Computed values

tetragonal SrMnNiAs$_2$(100) surface (I$\bar{4}$m2, No. 119), film 8.0 angstroms in thickness
functional: r2SCAN meta-GGA
remark: doubtful: it includes the strain energy of another functional's geometry
surface energy: 1.1 J/m2